formula  symmetry  system  theory  remark  result
bare Mo(110) slab  -  Cl atom (bonded to 3 Mo of the surface) of the adsorbed product of the step TaCl5 → TaCl4* + Cl*, adsorption density 0.89 nm⁻²  r²SCAN ΔSCF on r²SCAN+rVV10 geometries  not checked against measurements; the product may have lower forms  core-level Cl 2p3/2 binding-energy shift (relative to Cl bonded to Ta in gaseous TaCl5, a mean over 5 such atoms, after adding the adsorbate-free surface's work function) -2.03 eV; initial-state part of the Cl 2p3/2 shift (relative to Cl bonded to Ta in gaseous TaCl5, a mean over 5 such atoms, after adding the adsorbate-free surface's work function) 0.52 eV; final-state (screening) part of the Cl 2p3/2 shift (relative to Cl bonded to Ta in gaseous TaCl5, a mean over 5 such atoms, after adding the adsorbate-free surface's work function) -2.55 eV
the gas-phase protolysis SiF3I + HI → SiF2I2 + HF  -  -  ωB97M-V//ωB97X-D3(BJ)  -  Eckart tunneling factor at the highest transition state (100 °C) 1; Eckart tunneling factor at the highest transition state (200 °C) 1; Eckart tunneling factor at the highest transition state (300 °C) 1; Eckart tunneling factor at the highest transition state (400 °C) 1
an N dangling bond (backed by two Si) with added F near the interface of Si3N4 on the polar faces of Al0.25Ga0.75N  -  1.8 Å into the amorphous Si3N4 from interface 2, the N face, (000-1), of Al0.25Ga0.75N against Si3N4  r2SCAN meta-GGA  one site in one model; shallow levels aren't counted; a lower structure may be missing; the passivant doesn't stay bonded at the defect; the defect moves or rebonds away from this site; a nearby site is lower; a lower state of another sort isn't counted; the carrier is trapped on other atoms nearby  stable charge with the Fermi level at the VBM of Al0.25Ga0.75N 1 e; stable charge with the Fermi level at the CBM of Al0.25Ga0.75N -2 e
N on O's site near the interface of Al2O3 on Al0.25Ga0.75N(0001)  -  1.0 Å into the amorphous Al2O3 from interface 1, the Ga face, (0001), of Al0.25Ga0.75N against Al2O3, at a site bonded to 2 Al + 1 Ga  HSE06 hybrid DFT  one site in one model; a metastable level; includes a wider rearrangement of the stack; not converged with the cell's size; this method missed its lab check; includes rebonding  vertical level above valence band of Al0.25Ga0.75N (charge +2 to +1) 3.79 eV; relaxation energy after the vertical transition (charge +2 to +1) 2.29 eV; vertical level above valence band of Al0.25Ga0.75N (charge +1 to +2) -0.17 eV; relaxation energy after the vertical transition (charge +1 to +2) 1.67 eV; mass-weighted displacement ΔQ between the charge states (+2/+1) 9.3 amu^½ Å
amorphous InGaZnO<sub>4</sub> surface with 6.9 OH groups per nm²  -  band of the bend of OH bonded to Ga and In (the 2nd highest in wavenumber of 4 such; one mode per cell) at the reacting site after the step O-H* + WF6 → O-WF5* + HF, 1.2 nm² per periodic cell  DFT (PBEsol)  not checked against measurements; one small patch, and a learned potential made the glass; the product may have lower forms  infrared intensity (per cell, field normal to the surface) 1.5 km/mol
amorphous gallium-zinc oxide (1:1 Ga:Zn)  -  Zn atom (bonded to 4 O; 3.87 Å from the defect) at an O vacancy (charge +2; the missing O was bonded to 2 Ga and 2 Zn; nearest metals Ga at 2.2 Å, Zn at 2.4 Å, Zn at 2.5 Å, Ga at 2.6 Å and Ga at 3.2 Å)  HSE06 on r²SCAN geometries  such values missed their lab check; a learned potential made the glass  quadrupole coupling C_Q of ⁶⁷Zn 17.9 MHz
amorphous In-Ga-Zn oxide (In:Ga:Zn = 1:1:4)  -  Zn atom (bonded to 4 O; 3.15 Å from the defect) at an O vacancy (charge 0; the missing O was bonded to 1 Ga and 2 Zn; nearest metals Ga at 1.5 Å, Zn at 1.7 Å, Zn at 2.2 Å, Zn at 3.1 Å and Zn at 3.2 Å)  LAK on r²SCAN geometries  such values missed their lab check; a learned potential made the glass  quadrupole coupling C_Q of ⁶⁷Zn 45.5 MHz
Si<sub>3</sub>N<sub>4</sub>(0001) (β phase, NH<sub>2</sub>: 6.0 nm⁻², NH: 6.0 nm⁻²)  -  C atom (in a molecule with no bond to the surface; bonded to 2 O and C) of intact adsorbed tBuCOOH, adsorption density 0.67 nm⁻²  HSE06 ΔSCF on r²SCAN+rVV10 geometries  not checked against measurements; less sure, as electrons probably drifted into a level that the hole pulls down  core-level C 1s binding-energy shift (relative to C bonded to 2 O and C in gaseous tBuCOOH) -2.12 eV
InAs (F-43m) with Hf replacing 3.12% of the In atoms (5.6×10²⁰ cm⁻³)  -  non-SOC calculation, ordered array of charge-neutral dopants, undoped r2SCAN+rVV10 cell parameters  TASK on r²SCAN geometries  not checked against measurements; dopant states pin the Fermi level, so the carrier count is an estimate  share of the conduction band edge on Hf 0.6 %; spin splitting of the conduction band edge (minority minus majority) 0.018 eV
α-cristobalite SiO<sub>2</sub>(101) surface with 4.9 single silanol groups per nm²  -  C atom (in C2H6O2Sb; bonded to 2 H, O and C) of the adsorbed product of the step O-Sb(OEt)2* + H2O → O-Sb(OH)(OEt)* + EtOH (earlier: Sb(OEt)3 binds at O-H and loses OEt as EtOH), adsorption density 0.61 nm⁻²  r²SCAN ΔSCF on r²SCAN+rVV10 geometries  not checked against measurements; the product may have lower forms  initial-state part of the C 1s shift (relative to C bonded to 2 H, O and C in gaseous Sb(OEt)3) 0.96 eV
reaction Cu(P(CH3)3)(acac)(g) + [AlI3]2(g) + 2 H2(g) → CuAl(s) + Al(acac)I2(g) + P(CH3)3(g) + 4 HI(g)  -  acac: acetylacetonate  CCSD(T) with measured sublimation enthalpies and rev-vdW-DF2's formation energy of the solid  -  reaction enthalpy at 298 K 2.14 eV
amorphous gallium-zinc oxide (2:1 Ga:Zn)  -  hydroxyl's O at an O vacancy holding two H (charge +2)  LAK on r²SCAN geometries  such values missed their lab check; a learned potential made the glass; some sites include a lasting rearrangement of the glass  size of the quadrupole coupling C_Q of ¹⁷O (mean over 8 sites) 6.09 MHz; size of the quadrupole coupling C_Q of ¹⁷O (lowest of 8 sites) 4.40 MHz; size of the quadrupole coupling C_Q of ¹⁷O (highest of 8 sites) 7.61 MHz; scatter (1σ) of the size of the quadrupole coupling C_Q of ¹⁷O (over 8 sites) 1.00 MHz
rearranged form of bare monoclinic HfO2(001), then modified (added HCl: 8.5 per nm²)  -  recoil ejection of HCl from the surface, kick along the outward normal to the group HCl as a whole, which has no covalent bonds to the surface and whose Cl is outermost, 1.06 nm² cell at 0 K, one trajectory after a recoil of 0.1816 eV  r²SCAN molecular dynamics  -  gain in potential energy (at 52.3 fs) 0.02 eV; gain in potential energy (at 110.8 fs) 0.06 eV
A-La<sub>2</sub>O<sub>3</sub>  -  pair made of Ge replacing La and Ge replacing La, charge -2, on the O site with 4 La at 2.37 to 2.45 Å, atom: Ge with 3 O at 1.93 to 1.95 Å, part of the defect  HSE06 ΔSCF on r²SCAN geometries  such values missed their lab check  core-level Ge 2p binding-energy shift (relative to Ge on La's site at charge +1) -1.38 eV
an extra O atom in amorphous W2N  -  mean over cells, without zero-point energy  PBEsol on rescaled r²SCAN geometries  not checked against measurements; a site's energy may be too low, if the glass itself settled; a cell of the glass isn't fully settled; the settled glass's own saddles weren't calculated, which makes the barrier unsure; a most stable site has a host atom moved to another place, and a lower one may have been missed; the glass itself settled at a site, which makes this unsure; one hop may have a higher saddle; for H in metallic glasses such barriers are mostly above the measured ones; a learned potential made the glass  activation energy of diffusion 3.00 eV
reaction Si2Cl6* → 2 SiCl3* on Si-terminated C54-TiSi2(111) precovered with 8.8 Si per nm²  -  slab cell with a surface area of 1.36 nm²  rev-vdW-DF2  this method missed its lab check on clean surfaces' barriers; DFT didn't follow the whole path  activation barrier from the adsorbed reactant 1.04 eV; reverse activation barrier from the separately adsorbed products 2.10 eV; energy of the transition state relative to the gas-phase reactant 0.49 eV
reaction 1/2 [RhCl(CO)2]2(g) + 1/2 chd(g) → Rh(s) + 1/2 C6H6(g) + 2 CO(g) + HCl(g)  -  chd: 1,3-cyclohexadiene  RPBE//rev-vdW-DF2  this method missed its lab check, putting depositions too far uphill  reaction free energy with each gas at 1 bar (200 °C) -0.26 eV
grain-boundary diffusion of W along the (20-21)[1-210] symmetric tilt boundary of hcp Ru  -  -  DFT (PBEsol)  the same calculation in r2SCAN missed its lab check  segregation energy from its most stable site in bulk Ru (negative if bound) -0.23 eV
reaction HfCpCl3* + H* → HfCl3* + CpH* on Hf/N-terminated HfN(100)  -  -  RPBE//rev-vdW-DF2  the saddle is only one stage's, and another may be higher; DFT didn't follow the whole path  activation barrier from the separately adsorbed reactants 1.55 eV
Ta<sub>2</sub>C  #164  Mg diffusing by the vacancy mechanism, substitutional on the Ta site, paired with a Ta vacancy, chemical potentials limited by the elemental phases or spontaneous vacancy formation, competing compounds neglected  RPBE on r²SCAN geometries  the same calculation in r2SCAN missed its lab check; diffusion in real samples may be far faster  activation energy of diffusion with equilibrium vacancies (Ta-rich) 8.00 eV; activation energy of diffusion with equilibrium vacancies (C-rich) 7.01 eV
HfZrO<sub>4</sub>  #7  pair made of Al replacing Zr and N replacing O, polar orthorhombic phase, Hf and Zr in alternate (001) planes, charge +3, spin 1/2, on the O site with 1 Hf and 2 Zr at a mean 2.11 Å, about C1 symmetry, nucleus: Hf with 7 O at 2.10 to 2.25 Å, 3.17 Å from the atom with the most spin  r²SCAN on HSE06 geometries  -  net spin on the atom (in its Voronoi cell) 0.005 electrons
β-Ga2O3  C2/m  Hf on Ga's site next to Zn on Ga's site, in its lowest form at each charge  DD-r²SCAN  not checked against measurements  lowest principal value of the elastic dipole (positive if it expands the crystal) (charge 0) 13.2 eV; middle principal value of the elastic dipole (positive if it expands the crystal) (charge 0) 15.0 eV; highest principal value of the elastic dipole (positive if it expands the crystal) (charge 0) 15.2 eV
AlN  #186  C_N at the perfect basal screw dislocation, Burgers vector 1/3⟨11-20⟩, line along ⟨11-20⟩, core structure: shuffle set, in the middle of a six-membered ring, one defect per 12.4 Å of line  r2SCAN meta-GGA  not checked against measurements  transition level above the bulk valence band (+3/+2, at the core) 0.57 eV; transition level above the bulk valence band (+2/0, at the core) 0.95 eV; transition level above the bulk valence band (0/-1, at the core) 1.86 eV; transition level above the bulk valence band (+1/0, in the bulk) 0.25 eV; transition level above the bulk valence band (0/-1, in the bulk) 1.21 eV
monoclinic ZrO2  P21/c  Ti on Zr's site, charge -1, spin 1/2, about C1 symmetry, nucleus: O with 2 Zr at 2.01 to 2.12 Å and 1 Ti at 2.05 Å, 2.05 Å from the atom with the most spin  r²SCAN on HSE06 geometries  in a test radical the isotropic part was over 25% off the all-electron value  isotropic ¹⁷O hyperfine coupling a 2.50 MHz; axial ¹⁷O hyperfine coupling b (A∥ = a + 2b) -1.60 MHz
aqueous [Zn(C2H2N3)(C2H3N3)(H2O)4]⁺  -  octahedral, singlet, ligand bound by 2 ring N, protonated at ring N; ligand, in any protonation state: 1,2,4-triazole  B3LYP-D4/C-PCM with no outer waters  -  shortest bond length from Zn to the ligand's ring N 2.054 Å; longest bond length from Zn to the ligand's ring N 2.122 Å; shortest bond length from Zn to water 2.184 Å; longest bond length from Zn to water 2.197 Å
gas-phase ion-pair formation e⁻ + MnCp(CO)2(PH3) → MnCp(CO)(PH3)⁻ + CO⁺ + e⁻  -  -  PBE0-D3(BJ)//ωB97X-D3(BJ)  not checked against measurements; the double hybrid and the other functionals disagree  thermochemical threshold energy at 0 K 15.35 eV
C  #227  pair made of substitutional Mg and substitutional N, ground-state configuration in each charge state  DD-r²SCAN  -  lowest principal value of the elastic dipole (positive if it expands the crystal) (charge +1, Fermi level at the valence band top) 25.8 eV; middle principal value of the elastic dipole (positive if it expands the crystal) (charge +1, Fermi level at the valence band top) 25.8 eV; highest principal value of the elastic dipole (positive if it expands the crystal) (charge +1, Fermi level at the valence band top) 35.1 eV
Cu<sub>3</sub>Al  #59  freestanding 0.64-nm-thick (010)-oriented thin film, 5-layer slab with symmetric mixed Al/Cu termination, a shorter than b, T = 300 K, transport along [001]  RPBE on rescaled r²SCAN geometries  not checked against measurements  ballistic conductance per width 7.74 G₀/nm; ballistic conductance per cross-sectional area 0.913 ×10¹⁵ S/m²; ratio to the bulk's ballistic conductance per area 0.975; ratio to the bulk's conductivity (at the same constant relaxation time) 0.854
Si(111), with one Cl on each top Si atom  -  etch step (*Si)3SiCl + NH3(g) → (*Si)3Si(NH2) + HCl(g) (NH3 replacing Cl), 1.15 nm² cell  r²SCAN+rVV10  -  length of the new Si-N bond in the product 1.71 Å
amorphous indium-zinc oxide (1:1 In:Zn)  -  O atom (bonded to 3 In and 1 Zn; 2.47 Å from the defect) at an O vacancy (charge +2; the missing O was bonded to 4 In; nearest metals In at 2.3 Å, In at 2.5 Å, In at 2.7 Å, In at 2.8 Å and Zn at 3.1 Å)  r2SCAN meta-GGA  such values missed their lab check; a learned potential made the glass; includes a lasting rearrangement of the glass  quadrupole coupling C_Q of ¹⁷O 2.65 MHz; field-gradient asymmetry η 0.29
amorphous In-Ga-Zn oxide (In:Ga:Zn = 1:4:1)  -  Ga atom (bonded to 4 O; 3.25 Å from the defect) at an O vacancy holding one H (charge -1; as H on metal; the missing O was bonded to 1 In and 2 Ga; nearest metals In at 1.7 Å, Ga at 1.9 Å, Ga at 1.9 Å, Ga at 3.2 Å and Ga at 3.6 Å)  r2SCAN meta-GGA  not checked against measurements; a learned potential made the glass; metals trap two of the electrons, and in HSE06 such forms are almost never as stable as charge +1; without the cell's charged background, about 0.2 eV higher per unit of positive charge; with the core hole its sign may differ  initial-state Ga 1s binding-energy shift (relative to its element's mean in the defect-free film) 0.33 eV; initial-state Ga 1s binding-energy shift (relative to the same atom without the defect) 0.17 eV
GeTe  #160  polar rhombohedral phase, (10-11)[-12-10] shear, remaining stresses relaxed  RPBE  not checked against measurements; the functionals may not fail in the same way  engineering shear strain at the peak stress 7.0 %